DFT results

formula	symmetry	system	functional	result
NiAl7	#12	neutral interstitial C (C_i), 32-atom simulation cell, with respect to the elemental phases	MACE-MPA-0 (machine-learned potential)	formation enthalpy 0.94 eV
CrSiTe3 (chromium silicon telluride)	#148	atomically thin sheet, thickness of 2 layers	r²SCAN	largest on-site spin moment 3.001 Bohr magnetons
Ge3N4	I-43d	O substituting for N, 1 in 16	PBE	lattice parameter along the a axis 6.941 Å; avg. dopant–NN distance (3 neighbors) 1.955 Å; volumetric strain based on volume per atom 1.909 %
β-tin(IV) nitride	-	(10-10) slab, 7.6-Å-thick slab	r²SCAN	work function φ 6.10 eV
Co6Cu	#166	(11-20) slab, 3.7-Å-thick slab	EAM (force field)	surface formation energy 2.23 J/m^2
BaNi2As2	#12	(001) slab, 7.8-Å-thick slab	PBEsol	average nearest-neighbour interatomic distance 2.480 Å; film thickness measured between the outermost atomic centers 6.626 Å; minimum atomic pair distance r_min 2.286 Å
Mg3HgSTe3	P3m1	(11-20) surface, 6.7 Å film	HSE06@PBE	theoretical minimum direct energy gap 2.631 eV
YGa2	P6/mmm	Al substituting for Ga, 1 in 16	r²SCAN	density of states within about 0.4 eV of the Fermi energy 0.421 states/eV per atom